Computed values

HSE06 on r2SCAN geometries run on amorphous oxide with a metal composition of In:Ga:Zn = 3:1:1, In atom (bonded to 6 O at 2.04 to 2.33 Å), defect-free, quenched sample 5 (remark: such values missed their lab check, which had only other elements; a learned potential made the glass) finished: ¹¹⁵In quadrupolar coupling constant C_Q = 198 MHz
HSE06 on r2SCAN geometries run on amorphous In-Zn oxide (In:Zn = 5:1), In atom (bonded to 5 O at 2.05 to 2.21 Å), defect-free, quenched sample 5 (remark: such values missed their lab check, which had only other elements; a learned potential made the glass) finished: ¹¹⁵In quadrupolar coupling constant C_Q = -75 MHz
r2SCAN run on non-crystalline In-Ga oxide of metal composition In:Ga = 3:1, In atom (bonded to 6 O; to 5 O without the defect; 2.80 Å from the defect) at interstitial H (charge -1; as a hydroxyl; nearest metals Ga at 2.3 Å, In at 2.7 Å, In at 2.8 Å, In at 2.9 Å and In at 3.1 Å) (remark: such values missed their lab check, which had only other elements; a learned potential made the glass; metals trap two of the electrons, and in HSE06 such forms are almost never as stable as charge +1; includes a lasting rearrangement of the glass) finished: ¹¹⁵In quadrupolar coupling constant C_Q = 149 MHz, EFG asymmetry parameter η = 0.74
r2SCAN run on amorphous In-Ga-Zn oxide (In:Ga:Zn = 1:3:6), In atom (with a share of the trapped electrons; neighbours O at 2.18, 2.19, 2.22 and 2.41 Å; nearest metal Zn at 2.59 Å; 2.67 Å from the defect) at interstitial H (charge -1; as a hydroxyl; nearest metals Zn at 2.4 Å, Zn at 2.4 Å, Ga at 2.6 Å, In at 2.7 Å and Ga at 3.0 Å) (remark: such values missed their lab check, which had only other elements; a learned potential made the glass; metals trap two of the electrons, and in HSE06 such forms are almost never as stable as charge +1; includes a lasting rearrangement of the glass) finished: ¹¹⁵In quadrupolar coupling constant C_Q = -376 MHz, EFG asymmetry parameter η = 0.29
r2SCAN run on non-crystalline In-Ga oxide of metal composition In:Ga = 2:1, In atom (bonded to 5 O at 2.07 to 2.23 Å), defect-free, quenched sample 5 (remark: such values missed their lab check, which had only other elements; a learned potential made the glass; the sign means little, as η is near 1) finished: ¹¹⁵In quadrupolar coupling constant C_Q = -194 MHz, EFG asymmetry parameter η = 0.98
LAK on r2SCAN geometries run on amorphous In-Ga-Zn oxide (In:Ga:Zn = 2:3:1), In atom (bonded to 5 O; to 6 O without the defect; 3.58 Å from the defect) at interstitial H (charge -1; as a hydroxyl; nearest metals Zn at 2.4 Å, Ga at 2.6 Å, In at 2.7 Å, In at 2.8 Å and Ga at 3.0 Å) (remark: such values missed their lab check, which had only other elements; a learned potential made the glass; it may ionize in a larger cell; metals trap two of the electrons, and in HSE06 such forms are almost never as stable as charge +1) finished: ¹¹⁵In quadrupolar coupling constant C_Q = -309 MHz
LAK on r2SCAN geometries run on non-crystalline In-Zn oxide of metal composition In:Zn = 2:1, In atom (bonded to 5 O and 1 H; to 4 O without the defect; 1.89 Å from the defect) at an O vacancy holding two H (charge 0; as two H on metals; the missing O was bonded to 2 In and 2 Zn; nearest metals Zn at 2.1 Å, In at 2.3 Å, In at 2.5 Å, In at 3.0 Å and Zn at 3.3 Å) (remark: such values missed their lab check, which had only other elements; a learned potential made the glass; includes a lasting rearrangement of the glass) finished: ¹¹⁵In quadrupolar coupling constant C_Q = -174 MHz
HSE06 on r2SCAN geometries run on amorphous oxide with a metal composition of In:Ga:Zn = 10:1:1, In atom (bonded to 6 O; 2.29 Å from the defect) at an O vacancy (charge +2; the missing O was bonded to 4 In; nearest metals In at 2.0 Å, In at 2.2 Å, In at 2.3 Å, In at 2.3 Å and Ga at 3.4 Å) (remark: such values missed their lab check, which had only other elements; a learned potential made the glass) finished: ¹¹⁵In quadrupolar coupling constant C_Q = -144 MHz
HSE06 on r2SCAN geometries run on amorphous In₂O₃ (a-In₂O₃), In atom (bonded to 4 O; to 5 O without the defect; 2.31 Å from the defect) at an O vacancy with one H 2.6 Å away (charge -1; as H on metal; the missing O was bonded to 4 In; the metals nearest to the vacant site are In at 1.8 Å, In at 2.1 Å, In at 2.3 Å, In at 3.0 Å and In at 3.9 Å) (remark: such values missed their lab check, which had only other elements; a learned potential made the glass; it may ionize in a larger cell; metals trap two of the electrons, and in HSE06 such forms are almost never as stable as charge +1) finished: ¹¹⁵In quadrupolar coupling constant C_Q = -160 MHz
LAK on r2SCAN geometries run on amorphous In-Ga-Zn oxide (In:Ga:Zn = 2:1:1), In atom (bonded to 6 O; 2.42 Å from the defect) at interstitial H (charge -1; as a hydroxyl; nearest metals In at 2.4 Å, Ga at 2.5 Å, In at 2.8 Å, In at 2.8 Å and In at 3.2 Å) (remark: such values missed their lab check, which had only other elements; a learned potential made the glass; it may ionize in a larger cell; metals trap two of the electrons, and in HSE06 such forms are almost never as stable as charge +1; includes a lasting rearrangement of the glass) finished: ¹¹⁵In quadrupolar coupling constant C_Q = 172 MHz
HSE06 on r2SCAN geometries run on amorphous oxide with a metal composition of In:Ga:Zn = 5:1:6, In atom (bonded to 6 O at 2.13 to 2.36 Å), defect-free, quenched sample 7 (remark: such values missed their lab check, which had only other elements; a learned potential made the glass) finished: ¹¹⁵In quadrupolar coupling constant C_Q = 232 MHz
r2SCAN run on non-crystalline In-Ga oxide of metal composition In:Ga = 1:1, In atom (with a share of the trapped electrons; neighbours O at 2.12, 2.20, 2.25, 2.40 and 2.59 Å; nearest metal In at 2.70 Å; 2.92 Å from the defect) at interstitial H (charge -1; as a hydroxyl; nearest metals Ga at 2.3 Å, Ga at 2.6 Å, In at 2.6 Å, In at 2.9 Å and Ga at 3.1 Å) (remark: such values missed their lab check, which had only other elements; a learned potential made the glass; metals trap two of the electrons, and in HSE06 such forms are almost never as stable as charge +1; includes a lasting rearrangement of the glass) finished: ¹¹⁵In quadrupolar coupling constant C_Q = -301 MHz, EFG asymmetry parameter η = 0.18
r2SCAN run on amorphous oxide with a metal composition of In:Ga:Zn = 1:4:1, In atom (bonded to 5 O; 3.76 Å from the defect) at interstitial H (charge -1; as H on metal; nearest metals Ga at 1.7 Å, Ga at 1.8 Å, Ga at 2.7 Å, Ga at 2.9 Å and Zn at 3.2 Å) (remark: such values missed their lab check, which had only other elements; a learned potential made the glass; usually not the lowest form at this charge) finished: ¹¹⁵In quadrupolar coupling constant C_Q = -290 MHz, EFG asymmetry parameter η = 0.53
LAK on r2SCAN geometries run on amorphous oxide with a metal composition of In:Ga:Zn = 3:2:1, In atom (bonded to 6 O; 2.80 Å from the defect) at interstitial H (charge +1; as a hydroxyl; nearest metals Ga at 2.5 Å, In at 2.6 Å, In at 2.7 Å, In at 2.8 Å and In at 2.8 Å) (remark: such values missed their lab check, which had only other elements; a learned potential made the glass) finished: ¹¹⁵In quadrupolar coupling constant C_Q = 172 MHz
HSE06 on r2SCAN geometries run on amorphous oxide with a metal composition of In:Ga:Zn = 1:1:2, In atom (bonded to 5 O; to 6 O without the defect; 2.02 Å from the defect) at an O vacancy with one H 2.4 Å away (charge -1; as H on metal; the missing O was bonded to 1 In, 1 Ga and 2 Zn; the metals nearest to the vacant site are Zn at 1.5 Å, Zn at 1.6 Å, In at 2.0 Å, Ga at 3.0 Å and Ga at 3.6 Å) (remark: such values missed their lab check, which had only other elements; a learned potential made the glass; it may ionize in a larger cell; metals trap two of the electrons, and in HSE06 such forms are almost never as stable as charge +1; includes a lasting rearrangement of the glass) finished: ¹¹⁵In quadrupolar coupling constant C_Q = -336 MHz
HSE06 on r2SCAN geometries run on non-crystalline In-Ga oxide of metal composition In:Ga = 1:2, In atom (bonded to 6 O; to 5 O without the defect; 2.83 Å from the defect) at an O vacancy holding one H (charge -1; as H on metal; the missing O was bonded to 2 In and 1 Ga; nearest metals In at 1.9 Å, In at 1.9 Å, Ga at 1.9 Å, In at 3.3 Å and Ga at 3.5 Å) (remark: such values missed their lab check, which had only other elements; a learned potential made the glass; metals trap two of the electrons, and in HSE06 such forms are almost never as stable as charge +1) finished: ¹¹⁵In quadrupolar coupling constant C_Q = 291 MHz
HSE06 on r2SCAN geometries run on amorphous InGaZnO₄ with a low mass density of 4.75 g cm⁻³, In atom (bonded to 5 O; 2.05 Å from the defect) at an O vacancy (charge 0; the missing O was bonded to 2 In and 1 Ga; nearest metals Ga at 1.4 Å, In at 2.0 Å, In at 2.0 Å, Ga at 3.1 Å and Zn at 3.1 Å) (remark: such values missed their lab check, which had only other elements; a learned potential made the glass) finished: ¹¹⁵In quadrupolar coupling constant C_Q = 217 MHz
HSE06 on r2SCAN geometries run on amorphous oxide with a metal composition of In:Ga:Zn = 4:1:1, In atom (bonded to 6 O; to 5 O without the defect; 3.92 Å from the defect) at an O vacancy holding one H (charge -1; as H on metal; the missing O was bonded to 4 In; nearest metals In at 1.9 Å, In at 1.9 Å, In at 2.2 Å, In at 2.7 Å and In at 3.9 Å) (remark: such values missed their lab check, which had only other elements; a learned potential made the glass; it may ionize in a larger cell; metals trap two of the electrons, and in HSE06 such forms are almost never as stable as charge +1) finished: ¹¹⁵In quadrupolar coupling constant C_Q = -205 MHz
LAK on r2SCAN geometries run on non-crystalline In-Zn oxide of metal composition In:Zn = 1:2, In atom (bonded to 6 O; 3.47 Å from the defect) at an O vacancy (charge +2; the missing O was bonded to 3 In and 1 Zn; nearest metals In at 2.2 Å, Zn at 2.2 Å, In at 2.5 Å, In at 2.5 Å and Zn at 3.2 Å) (remark: such values missed their lab check, which had only other elements; a learned potential made the glass; includes a lasting rearrangement of the glass) finished: ¹¹⁵In quadrupolar coupling constant C_Q = -145 MHz